Calculated properties

Within r2SCAN+rVV10, the reaction O-H* + MoCl5 → O-MoCl4* + HCl at a full inhibitor layer of HCOOH (bound by HCOOH + OH* → CHO2* + H2O; 4.1 per nm²), less one molecule per cell, on amorphous SiO<sub>2</sub> surface bearing 4.1 OH groups per nm² (in-plane cell area 1.45 nm²) (remark: one patch of a glass that a learned potential made; the slab has a lower form) is found to have a Bader charge on the reacting O atom in the transition state of -1.39 e, a Bader charge on the reacting H atom in the transition state of 0.52 e, a Bader charge on the reacting Mo atom in the transition state of 2.18 e and a Bader charge on the reacting Cl atom in the transition state of -0.47 e.
The reaction O-H* + Ru(tmm)(CO)3 → O-Ru(CO)3(tmm·H)* (Ru(tmm)(CO)3 = tricarbonyl(trimethylenemethane)ruthenium) at a full inhibitor layer of bis(dimethylamino)dimethylsilane (bound by SiMe2(NMe2)2 + H* → SiC4H12N* + C2H7N; 1.8 per nm²) on amorphous Al2O3 with 7.2 OH per nm² (1.11 nm² cell) was studied in r2SCAN+rVV10 (remark: an unconfirmed saddle; one patch of a glass that a learned potential made; the slab has a lower form), where its Bader charge on the reacting O atom in the transition state equals -1.37 e, its Bader charge on the reacting H atom in the transition state equals 0.42 e, its Bader charge on the reacting Ru atom in the transition state equals 1.09 e and its Bader charge on the reacting C atom in the transition state equals -0.18 e.
Within r2SCAN+rVV10, the reaction [C2F3O2]* + HfCp(NMe2)3 → NMe2* + [C2F3O2]Hf(C5H5)(NMe2)2* (HfCp(NMe2)3 = (cyclopentadienyl)tris(dimethylamido)hafnium) at a full inhibitor layer of CF3COOH (bound by CF3COOH + OH* → C2O2F3* + H2O; 4.2 per nm²) on amorphous HfO<sub>2</sub> surface bearing 6.7 OH groups per nm² (in-plane cell area 1.19 nm²) (remark: an unconfirmed saddle; one patch of a glass that a learned potential made) is found to have a Bader charge on the reacting O atom in the transition state of -1.29 e and a Bader charge on the reacting N atom in the transition state of -1.25 e.